Calculated properties

formula & symmetry & case & functional & remark & result & measured \\
\hline
Ca$_2$CuGa$_3$Al$_4$ & P$\bar{4}$m2 & neutral Ga$_{\mathrm{Al}}$ (site 1 of 3), 30 atoms/cell & HSE06 & - & near-Fermi-level density of states (DOS, window half-width ≈ 0.4 eV) 0.217 states/eV per atom & - \\
Ta$_4$N$_5$ & I4/m & - & MS1 & - & near-Fermi-level density of states (DOS, window half-width ≈ 0.4 eV) 0.181 states/eV per atom & - \\
Pu4As3P & Pm-3m & Sb substituting for P, 1 in 4 & r2SCAN & - & near-Fermi-level density of states (DOS, window half-width ≈ 0.4 eV) 1.257 states/eV per atom; spin polarization around the Fermi energy 97.78 %; total spin magnetic moment of the cell 79.99 Bohr magnetons; largest atomic spin magnetic moment 4.778 Bohr magnetons & - \\
CaYRhPd & F-43m & Au substituting for Pd, 1 in 8 & OFR2 & - & near-Fermi-level density of states (DOS, window half-width ≈ 0.4 eV) 0.448 states/eV per atom & - \\
La$_2$PtGe$_3$ & Pmm2 & Ba$_{\mathrm{La}}$ (next to 10 Ge and 2 Pt), 1 out of 8 & r²SCAN-L & - & near-Fermi-level density of states (DOS, window half-width ≈ 0.4 eV) 0.445 states/eV per atom & - \\
TaNb$_2$Rh$_3$ & P4/mmm & Ta-site vanadium, 1 out of 4 & OFR2 & - & near-Fermi-level density of states (DOS, window half-width ≈ 0.4 eV) 0.849 states/eV per atom & - \\
NbFeIr$_2$ & P4/mmm & neutral Fe$_{\mathrm{Nb}}$, 32 atoms/cell & PBEsol & - & near-Fermi-level density of states (DOS, window half-width ≈ 0.4 eV) 0.845 states/eV per atom; spin polarization around the Fermi energy -20.94 %; total spin magnetic moment of the cell 12.85 Bohr magnetons; largest atomic spin magnetic moment 2.775 Bohr magnetons & - \\
YFe$_2$CoC & P4/mmm & - & r2SCAN & doubtful & near-Fermi-level density of states (DOS, window half-width ≈ 0.4 eV) 0.657 states/eV per atom; spin polarization around the Fermi energy -28.03 %; largest atomic spin magnetic moment 2.104 Bohr magnetons & - \\
Hf2Zr3CrN6 & P-3m1 & V substituting for Hf, 1 in 6 & r²SCAN+rVV10 & - & near-Fermi-level density of states (DOS, window half-width ≈ 0.4 eV) 0.266 states/eV per atom; spin polarization around the Fermi energy -10.78 %; total spin magnetic moment of the cell 9.674 Bohr magnetons; largest atomic spin magnetic moment 2.365 Bohr magnetons & - \\
L10 MnAl & - & - & WC & - & near-Fermi-level density of states (DOS, window half-width ≈ 0.4 eV) 0.581 states/eV per atom; spin polarization around the Fermi energy -42.11 %; largest atomic spin magnetic moment 2.306 Bohr magnetons & MnAl (τ, P4/mmm): ordered moment 1.94 μB (for Mn) \\
Ba$_2$MgAu$_4$Si$_3$ & P$\bar{4}$m2 & neutral Mg$_{\mathrm{Si}}$ (4-fold site), 40 atoms/cell & HISS & - & near-Fermi-level density of states (DOS, window half-width ≈ 0.4 eV) 0.342 states/eV per atom & - \\
HfNi$_2$Si$_2$ & I4/mmm & Pb$_{\mathrm{Hf}}$, 1 out of 5 & HSE06 & - & near-Fermi-level density of states (DOS, window half-width ≈ 0.4 eV) 0.324 states/eV per atom & - \\